Computed values

Calculations on the reaction Si-O + HF → Si-F + H-O of one molecule with one Si-O bond in amorphous SiO<sub>2</sub> structure of typical density obtained via bond-switching moves (at one 1.64 Å bond picked for a low transition state, with the attacked Si bonded to 4 O, and the leaving O to 2 Si at an angle of 129° to the bond) with rev-vdW-DF2 on r2SCAN+rVV10 geometries (remark: barely checked against measurements; the glass is a bond-switching model; probably about 0.2 eV too low, to judge by coupled cluster on molecules; the highest of 2 saddles) yield a TS energy (relative to the isolated molecule and bare glass) of 0.38 eV and an activation energy relative to the molecule's lowest-energy state next to the bond of 0.89 eV.